Crystal  Space group  Theory  Reflectivity for light of wavelength 450 nm [%]  Reflectivity for light of wavelength 550 nm [%]  Reflectivity for light of wavelength 633 nm [%]  Reflectivity for light of wavelength 650 nm [%]
Pd$_3$NiMg$_4$  R$\bar{3}$m, No. 166  r2SCAN meta-GGA  51  66  69  69